Ir7Al (space group Fm-3m, No. 225)
functional: DFT-r2SCAN
lattice constant a: 7.669 Å

Rb2AgCl7 (space group C2/m, No. 12)
functional: DFT-r2SCAN
lattice constant a: 11.62 Å
cell parameter along the b axis: 6.920 Å
c-axis lattice parameter: 8.706 Å

VGa2Al8 (space group P-1, No. 2), Zn_Ga, sublattice concentration 1/6
functional: DFT-r2SCAN
lattice constant a: 3.814 Å
cell parameter along the b axis: 6.500 Å
c-axis lattice parameter: 7.337 Å
mean distance between the dopant and its 12 nearest neighbours: 2.825 Å
relative change in volume per atom: -0.400 %

Chevrel phase CaMo6S8
functional: DFT-r2SCAN
lattice constant a: 9.246 Å
c-axis lattice parameter: 11.37 Å
experiment: a = 9.19, c = 11.29 Å (rhombohedral, hexagonal axes)

β-iron disilicide, Be_Si (site 2 of 2), sublattice concentration 1/16
functional: DFT-r2SCAN
lattice constant a: 9.767 Å
cell parameter along the b axis: 7.714 Å
c-axis lattice parameter: 7.752 Å
mean distance between the dopant and its 9 nearest neighbours: 2.411 Å
relative change in volume per atom: -0.411 %

Nb2Pt9Al (space group P4/mmm, No. 123), Au_Pt (site 3 of 4), sublattice concentration 1/18
functional: DFT-r2SCAN
lattice constant a: 3.960 Å
c-axis lattice parameter: 11.85 Å
mean distance between the dopant and its 12 nearest neighbours: 2.812 Å
relative change in volume per atom: 0.558 %

TiTaMoRh (space group F-43m)
functional: DFT-r2SCAN
lattice constant a: 6.299 Å
volumetric mass density: 11.37 g/cc
average nearest-neighbour interatomic distance: 2.728 Å
closest atom–atom distance: 2.728 Å

MgCdSeTe (space group R3m, No. 160)
functional: DFT-HSE06
lattice constant a: 4.434 Å
c-axis lattice parameter: 21.77 Å

HfNb3WC5 (space group R3m, No. 160), Zr_Hf, sublattice concentration 1/4
functional: DFT-r2SCAN
lattice constant a: 3.178 Å
c-axis lattice parameter: 38.85 Å
mean distance between the dopant and its 6 nearest neighbours: 2.307 Å
relative change in volume per atom: 0.341 %

Sn2Si5C (space group Pm, No. 6)
functional: DFT-r2SCAN
lattice constant a: 6.617 Å
cell parameter along the b axis: 3.852 Å
c-axis lattice parameter: 6.826 Å

Zn8Se3Te5 (space group P3m1), Cl substituting for Se (site 3 of 3), 1 in 9
functional: DFT-PBEsol
lattice constant a: 4.195 Å
c-axis lattice parameter: 27.30 Å
relative change in volume per atom: 0.799 %

Li2MnSnSe4 (space group I-4, No. 82)
functional: DFT-r2SCAN
lattice constant a: 5.958 Å
c-axis lattice parameter: 11.51 Å

Sr4In2Au6Sn7Ge (space group I-42m, No. 121)
functional: DFT-r2SCAN
remark: doubtful: the k-mesh, or the interpolation on it, may be too coarse
lattice constant a: 6.502 Å
c-axis lattice parameter: 23.98 Å

stannite Cu2CdGeSe4 (space group I-42m), Li substituting for Cd, 1 in 4
functional: DFT-r2SCAN
lattice constant a: 5.740 Å
c-axis lattice parameter: 11.07 Å
mean distance between the dopant and its 4 nearest neighbours: 2.543 Å
relative change in volume per atom: -1.298 %

Zr5C4N (space group Immm, No. 71)
functional: DFT-r2SCAN
lattice constant a: 3.317 Å
cell parameter along the b axis: 4.682 Å
c-axis lattice parameter: 16.59 Å

CoAuCuSn3 (space group P-3m1, No. 164)
functional: DFT-r2SCAN
lattice constant a: 4.088 Å
c-axis lattice parameter: 15.85 Å
volumetric mass density: 9.781 g/cc
average nearest-neighbour interatomic distance: 2.597 Å
closest atom–atom distance: 2.485 Å

CoNiAs (space group P-62m, No. 189)
functional: DFT-r2SCAN
lattice constant a: 6.032 Å
c-axis lattice parameter: 3.388 Å
volumetric mass density: 8.986 g/cc
average nearest-neighbour interatomic distance: 2.300 Å
closest atom–atom distance: 2.260 Å

LuNi (space group Pnma, No. 62)
functional: DFT-r2SCAN
lattice constant a: 6.903 Å
cell parameter along the b axis: 4.017 Å
c-axis lattice parameter: 5.310 Å
volumetric mass density: 10.54 g/cc
average nearest-neighbour interatomic distance: 2.631 Å
closest atom–atom distance: 2.460 Å

TiMoC (space group I41md), V substituting for Mo, 1 in 10
functional: DFT-r2SCAN
lattice constant a: 4.236 Å
c-axis lattice parameter: 8.579 Å
mean distance between the dopant and its 3 nearest neighbours: 2.023 Å
relative change in volume per atom: -0.528 %

Ca3PdAl3Ge2 (space group P31m, No. 157), Ga_Ge, sublattice concentration 1/6
functional: DFT-r2SCAN
lattice constant a: 6.954 Å
c-axis lattice parameter: 4.401 Å
mean distance between the dopant and its 9 nearest neighbours: 2.939 Å
relative change in volume per atom: 0.463 %

In5GaN6 (space group R3, No. 146), P_N (site 4 of 4), sublattice concentration 1/12
functional: DFT-r2SCAN
lattice constant a: 6.119 Å
c-axis lattice parameter: 17.28 Å
mean distance between the dopant and its 4 nearest neighbours: 2.413 Å
relative change in volume per atom: 4.775 %

Ag3CuAl2 (space group P3m1, No. 156)
functional: DFT-r2SCAN
lattice constant a: 2.862 Å
c-axis lattice parameter: 13.44 Å

Fe3Sn (space group P6_3/mmc, No. 194), Co_Fe, sublattice concentration 1/18
functional: DFT-PBEsol
lattice constant a: 5.342 Å
c-axis lattice parameter: 4.252 Å
mean distance between the dopant and its 12 nearest neighbours: 2.634 Å
relative change in volume per atom: -0.226 %

Hf2Co3NiSi4 (space group P-4m2, No. 115), Mo_Hf, sublattice concentration 1/8
functional: DFT-PBEsol
lattice constant a: 3.669 Å
c-axis lattice parameter: 9.609 Å
mean distance between the dopant and its 16 nearest neighbours: 2.915 Å
relative change in volume per atom: -0.849 %